{"formula": "AgCaCuSi2", "sg": "No. 119", "case": "at a pressure of 6 GPa", "xc": "r²SCAN", "DOS near EF (about ±0.2 eV) [states/eV per atom]": 0.255}